At the PET-OMAD-S (machine-learned potential) level, the (112̄0) Zr₂CSn MAX phase surface [P6₃/mmc] (6.7 Å film) shows a surface formation energy of 2.06 J/m^2.
According to DFT (PBE), a neutral vacancy on the gallium sublattice in GaAl₂NAs₂ [Imm2] (30-atom cell, from the pure elements) has a formation energy E_f of 2.53 eV.